DFT results

CsHS2O7 (P-1, triclinic) / r²SCAN+rVV10 / density: 3.10 g/cc / signed distance to the hull of all other phases (positive above): -12 meV per atom / cohesive energy of the solid: 4.22 eV atom⁻¹
chalcopyrite zinc germanium dinitride / r2SCAN / density: 6.06 g/cc / signed distance to the hull of all other phases (positive above): 6 meV per atom / cohesive energy of the solid: 4.04 eV atom⁻¹
ilmenite-type lithium metaarsenate / r²SCAN+rVV10 / density: 4.61 g/cc / signed distance to the hull of all other phases (positive above): -55 meV per atom / cohesive energy of the solid: 4.42 eV atom⁻¹ [measured: LiAsO3 (C2/c): density = 3.66 g/cm³ (single crystal, pycnometry)]
Mn5Al intermetallic (Cmmm, orthorhombic) / r2SCAN / density: 6.05 g/cc / signed distance to the hull of all other phases (positive above): 24 meV per atom / cohesive energy of the solid: 3.39 eV atom⁻¹ / N(EF): 0.63 per eV per atom
CuAl5S8 (copper aluminum sulfide) (F-43m, cubic) / r2SCAN / density: 3.06 g/cc / signed distance to the hull of all other phases (positive above): -11 meV per atom / cohesive energy of the solid: 4.43 eV atom⁻¹ [measured: Cu0.5Al2.5S4 (alloy, spinel, Fd-3m): density = 3.06 g/cm³ (X-ray density)]
Ba3Sb2O6 (P-1, triclinic) / r2SCAN / density: 5.57 g/cc / signed distance to the hull of all other phases (positive above): -35 meV per atom / cohesive energy of the solid: 4.97 eV atom⁻¹
Ti2Pd2Cu intermetallic (Cmcm, orthorhombic), spin polarization neglected / r2SCAN / density: 8.27 g/cc / cohesive energy of the solid: 4.74 eV atom⁻¹ / N(EF): 0.763 per eV per atom
Li4Ni3Ti3Nb2O16 (Cm, monoclinic) / r²SCAN+U / density: 4.35 g/cc / signed distance to the hull of all other phases (positive above): 36 meV per atom
CaCoNiSi2 (calcium cobalt nickel silicide) (I-4m2, tetragonal) / r2SCAN / density: 4.72 g/cc / signed distance to the hull of all other phases (positive above): 0 meV per atom / cohesive energy of the solid: 4.75 eV atom⁻¹ / N(EF): 0.44 per eV per atom
Ti4MoC5 (titanium molybdenum carbide) (R-3m, rhombohedral) / r2SCAN / density: 5.68 g/cc / signed distance to the hull of all other phases (positive above): 48 meV per atom / cohesive energy of the solid: 7.04 eV atom⁻¹ / N(EF): 0.21 per eV per atom
LaMgNi4 (F-43m) / BEEF-vdW / density: 7.09 g/cc / signed distance to the hull of all other phases (positive above): -21 meV per atom / N(EF): 1.00 per eV per atom
Ti2O(PO4)2·2H2O (P-1, triclinic) / r2SCAN / density: 2.67 g/cc / signed distance to the hull of all other phases (positive above): 0 meV per atom / cohesive energy of the solid: 5.28 eV atom⁻¹
hexagonal GST147 (P-3m1, trigonal) / r²SCAN+D4 / density: 6.30 g/cc / signed distance to the hull of all other phases (positive above): 8 meV per atom [measured: density = 6.503 g/cm³ (trigonal, calculated from lattice parameters)]
Cu3MgFe2O8 (R-3m) / r²SCAN+U / density: 5.29 g/cc / signed distance to the hull of all other phases (positive above): 60 meV per atom / N(EF): 0.24 per eV per atom
Li2S (dilithium sulfide) (P63/mmc, hexagonal) / r2SCAN / density: 1.80 g/cc / signed distance to the hull of all other phases (positive above): 139 meV per atom / cohesive energy of the solid: 3.41 eV atom⁻¹ [measured: Li2S (Fm-3m): density = 1.66 g/cm³, cohesive energy = 3.59 eV per atom (heats of formation)]
Sc3As2 (Pnma) / r2SCAN / density: 4.60 g/cc / signed distance to the hull of all other phases (positive above): 9 meV per atom / cohesive energy of the solid: 4.88 eV atom⁻¹ / N(EF): 0.64 per eV per atom